DFT results

formula  system  method  theoretical band gap [eV]  expt.
zinc-blende CdS  under 8 GPa pressure  GW (G0W0@PBE)  2.20  CdS (sphalerite, F-43m) at ambient pressure: band gap 2.4 eV